{"formula": "amorphous Si3N4 surface with 4.3 NH2 nm⁻² and 4.3 NH nm⁻²", "case": "dimethylbis(methylcyclopentadienyl)hafnium adsorbed on a full inhibitor layer of acetic acid (bound by AcOH + NH2* → C2H3O2* + NH3; 4.3 per nm²), 1.16 nm² periodic slab, gas held at 10 Pa", "xc": "transition-state theory on ωB97M-V//r2SCAN+rVV10", "remark": "not checked against measurements; one patch of a glass that a learned potential made; the slab has a lower form; with estimated vibrations", "log10 of the equilibrium fractional coverage by the intact molecule at 250 °C, ignoring reactions": -5.0}
{"formula": "vapor-phase conversion of RhF6 and SiH3 into RhF5 and SiH3F by an abstraction mechanism", "xc": "ωB97X-D3(BJ)", "q_Hirshfeld(Rh) in product 1 [e]": 0.99, "r(Si–F) for the bond formed in the second product [Å]": 1.61, "Mayer bond order of the new Si-F bond in the second product": 1.06, "Hirshfeld partial charge q(Si) in the second product [e]": 0.43}
{"formula": "ordered In0.75Al0.25As", "sg": "P-43m, #215", "case": "Ta_In center, alloy with ordered site occupancies", "xc": "r2SCAN+rVV10 with HSE06 band edges", "max. stable charge state q [e]": 2, "lowest stable charge state [e]": 0.00}
{"formula": "B-doped wurtzite AlN with B on 4.17% of cation sites", "case": "(0001) film under +2% biaxial strain, one quasirandom Al46B2N48 supercell, lowest of the unconstrained polarization-reversal paths found, 48 f.u. reversed", "xc": "r2SCAN+rVV10", "cell volume per cation at the saddle point [Å³]": 21.11, "c/a ratio at the transition state": 1.569, "computed band gap (at the transition state) [eV]": 4.20}
{"formula": "P substituting for Co at the coincidence interface of Si-terminated CoSi2(111) with Ru(0001)", "case": "0.86 nm² of interface per solute atom, supercell with 7:13 surface cells, rotation angle 5.2°, in-plane strains in Ru of 2% and 2%", "xc": "DFT (PBEsol)", "remark": "the same calculation in r2SCAN missed its lab check; an idealized interface, with no sites tried inside the Ru; the conductor would break within itself first", "change in ideal work of separation per segregant atom, Rice-Wang thermodynamic model, segregant on the CoSi2 fracture surface (negative if embrittling) [eV]": -0.83}
{"formula": "the gas-phase dissociation SiPh(OMe)3 → SiPh(OMe)2 + OCH3", "xc": "r2SCAN-D4//ωB97X-D3(BJ)", "remark": "not checked against measurements", "ΔE_diss(0 K) [eV]": 4.89}
{"formula": "gas-phase dissociation HfPhCl3 → HfCl3 + Ph", "xc": "B2GP-PLYP-D3(BJ)//ωB97X-D3(BJ)", "remark": "not checked against measurements", "ΔE_diss(0 K) [eV]": 3.99}
{"formula": "unsupported (112) nanosheet comprising 8 cationic layers of t-Hf0.5Zr0.5O2 (P42/nmc)", "case": "orientation given in the axes of a 3.6 × 3.6 × 5.2 Å cell, Hf planes alternating with Zr planes, 1 H2O per surface, in-plane cell area 37 Å²", "xc": "one-shot HSE06 on r2SCAN+rVV10 orbitals and geometries", "remark": "the same calculation in r2SCAN+rVV10 missed its lab check; it may have no barrier to the lower form; only metastable", "specific surface energy (mean of both faces, relative to the crystal and free H2O at 0 K) [J/m²]": 0.57}